crystal & system & functional & remark & result \\
\hline
Er-doped polar orthorhombic HfO2 (Pca2₁) with Er on 6.25% of cation sites and charge-compensating vacancies on 1.56% of O sites & σ = 0, Hf30Er2O63 SQS (one configuration), monodomain, direction 1 = longest axis, direction 3 = +P defined from the fluorite structure & LDA & not checked against measurements & elastic stiffness constant C11 409 GPa; elastic stiffness constant C22 400 GPa; elastic stiffness constant C33 392 GPa; elastic stiffness constant C23 137 GPa; elastic stiffness constant C13 135 GPa; elastic stiffness constant C12 168 GPa \\
polar orthorhombic (Pca21) ZrO2 with In on 6.25% of the cation sites and compensating vacancies on 1.56% of the O sites & (111) film at 0% biaxial strain, one quasi-random Zr30In2O63 cell, single domain, axis 1 the long one and 3 along the polarization as counted from fluorite & r²SCAN & not checked against measurements & elastic stiffness constant C11 336 GPa; elastic stiffness constant C22 376 GPa; elastic stiffness constant C33 379 GPa; elastic stiffness constant C23 128 GPa; elastic stiffness constant C13 103 GPa; elastic stiffness constant C12 133 GPa \\
wurtzite-type ZnO with beryllium substituted on 8.33% of the cation sites & film orientation (0001), -2% biaxial strain, single quasi-random Zn44Be4O48 supercell, mono-domain & PBEsol & not checked against measurements & elastic stiffness constant C11 217 GPa; elastic stiffness constant C12 133 GPa; elastic stiffness constant C13 119 GPa; elastic stiffness constant C33 265 GPa; elastic stiffness constant C44 36 GPa \\
Be and Sn co-doped wurtzite AlN (8.33% and 8.33% of cation sites, respectively) & unstressed single-domain crystal, disorder represented by a single Al40Be4Sn4N48 quasirandom cell & r²SCAN & not checked against measurements & elastic stiffness constant C11 381 GPa; elastic stiffness constant C12 131 GPa; elastic stiffness constant C13 105 GPa; elastic stiffness constant C33 353 GPa; elastic stiffness constant C44 114 GPa \\
wurtzite-type AlN with boron substituted on 2.08% of the cation sites & unstressed single-domain crystal, disorder represented by a single Al47BN48 quasirandom cell & HSE06 & not checked against measurements & elastic stiffness constant C11 411 GPa; elastic stiffness constant C12 142 GPa; elastic stiffness constant C13 111 GPa; elastic stiffness constant C33 385 GPa; elastic stiffness constant C44 124 GPa \\
Al-doped polar orthorhombic HfO2 (Pca2₁) with Al on 6.25% of cation sites and charge-compensating vacancies on 1.56% of O sites & coherently strained (001) film, -1% biaxial, disorder represented by one Hf30Al2O63 quasirandom cell, single ferroelectric domain, 1-axis long, 3-axis parallel to the fluorite-referenced polarization & r2SCAN+rVV10 & not checked against measurements & elastic stiffness constant C11 385 GPa; elastic stiffness constant C22 413 GPa; elastic stiffness constant C33 427 GPa; elastic stiffness constant C23 146 GPa; elastic stiffness constant C13 114 GPa; elastic stiffness constant C12 165 GPa \\
polar orthorhombic (Pca21) HfO2 with Al on 3.12% of the cation sites, Gd on 3.12% of the cation sites and compensating vacancies on 1.56% of the O sites & stress-free, one quasi-random Hf30AlGdO63 cell, single domain, axis 1 the long one and 3 along the polarization as counted from fluorite & r²SCAN & not checked against measurements & elastic stiffness constant C11 332 GPa; elastic stiffness constant C22 396 GPa; elastic stiffness constant C33 395 GPa; elastic stiffness constant C23 129 GPa; elastic stiffness constant C13 97 GPa; elastic stiffness constant C12 131 GPa \\
polar orthorhombic (Pca21) Hf0.75Zr0.25O2 & stress-free, one quasi-random Hf24Zr8O64 cell, single domain, axis 1 the long one and 3 along the polarization as counted from fluorite & HSE06 & not checked against measurements & elastic stiffness constant C11 378 GPa; elastic stiffness constant C22 420 GPa; elastic stiffness constant C33 411 GPa; elastic stiffness constant C23 133 GPa; elastic stiffness constant C13 107 GPa; elastic stiffness constant C12 144 GPa \\
Zn and Si co-doped wurtzite Al0.75Sc0.25N (2.08% and 2.08% of cation sites, respectively) & unstressed single-domain crystal, disorder represented by a single Al34Sc12SiZnN48 quasirandom cell & r²SCAN & not checked against measurements & elastic stiffness constant C11 329 GPa; elastic stiffness constant C12 144 GPa; elastic stiffness constant C13 126 GPa; elastic stiffness constant C33 257 GPa; elastic stiffness constant C44 103 GPa \\
Lu-doped polar orthorhombic ZrO2 (Pca2₁) with Lu on 6.25% of cation sites and charge-compensating vacancies on 1.56% of O sites & σ = 0, Zr30Lu2O63 SQS (one configuration), monodomain, direction 1 = longest axis, direction 3 = +P defined from the fluorite structure & LDA & not checked against measurements & elastic stiffness constant C11 384 GPa; elastic stiffness constant C22 384 GPa; elastic stiffness constant C33 375 GPa; elastic stiffness constant C23 134 GPa; elastic stiffness constant C13 131 GPa; elastic stiffness constant C12 164 GPa \\
Ca and Ti co-doped wurtzite Al0.67Sc0.33N (2.08% and 2.08% of cation sites, respectively) & unstressed single-domain crystal, disorder represented by a single Al30Sc16TiCaN48 quasirandom cell & r2SCAN+rVV10 & not checked against measurements & elastic stiffness constant C11 302 GPa; elastic stiffness constant C12 150 GPa; elastic stiffness constant C13 133 GPa; elastic stiffness constant C33 196 GPa; elastic stiffness constant C44 101 GPa \\
Mg and Zr co-doped wurtzite GaN (16.7% and 16.7% of cation sites, respectively) & film orientation (0001), +2% biaxial strain, single quasi-random Ga32Mg8Zr8N48 supercell, mono-domain & r2SCAN+rVV10 & not checked against measurements & elastic stiffness constant C11 262 GPa; elastic stiffness constant C12 115 GPa; elastic stiffness constant C13 105 GPa; elastic stiffness constant C33 206 GPa; elastic stiffness constant C44 85 GPa \\
Nd-doped polar orthorhombic HfO2 (Pca2₁) with Nd on 6.25% of cation sites and charge-compensating vacancies on 1.56% of O sites & coherently strained (111) film, -2% biaxial, disorder represented by one Hf30Nd2O63 quasirandom cell, single ferroelectric domain, 1-axis long, 3-axis parallel to the fluorite-referenced polarization & PBEsol & not checked against measurements & elastic stiffness constant C11 395 GPa; elastic stiffness constant C22 390 GPa; elastic stiffness constant C33 386 GPa; elastic stiffness constant C23 138 GPa; elastic stiffness constant C13 136 GPa; elastic stiffness constant C12 166 GPa \\
wurtzite-type Al0.75Sc0.25N with lanthanum substituted on 16.7% of the cation sites & unstressed single-domain crystal, disorder represented by a single Al28Sc12La8N48 quasirandom cell & r2SCAN+rVV10 & not checked against measurements & elastic stiffness constant C11 219 GPa; elastic stiffness constant C12 130 GPa; elastic stiffness constant C13 115 GPa; elastic stiffness constant C33 215 GPa; elastic stiffness constant C44 65 GPa \\
Mg and Hf co-doped wurtzite GaN (8.33% and 8.33% of cation sites, respectively) & film orientation (0001), +2% biaxial strain, single quasi-random Ga40Mg4Hf4N48 supercell, mono-domain & LDA & not checked against measurements & elastic stiffness constant C11 296 GPa; elastic stiffness constant C12 113 GPa; elastic stiffness constant C13 101 GPa; elastic stiffness constant C33 288 GPa; elastic stiffness constant C44 90 GPa \\
wurtzite Ga0.75Sc0.25N with La on 16.7% of the cation sites & stress-free, one quasi-random Ga28Sc12La8N48 cell, single domain & r²SCAN & not checked against measurements & elastic stiffness constant C11 205 GPa; elastic stiffness constant C12 120 GPa; elastic stiffness constant C13 108 GPa; elastic stiffness constant C33 208 GPa; elastic stiffness constant C44 55 GPa \\